Computed values

With r2SCAN meta-GGA, we obtain for CaCr2As2 in I4/mmm, No. 139 a maximum spin moment within an atomic sphere of 3.08 μ_B. With r2SCAN+U, we obtain for ludwigite (Mg2FeO2(BO3)) a maximum spin moment within an atomic sphere of 3.98 μ_B and an energy difference E_non-AM − EAM between the most stable non-altermagnetic and altermagnetic orders of -0.5 meV per magnetic atom.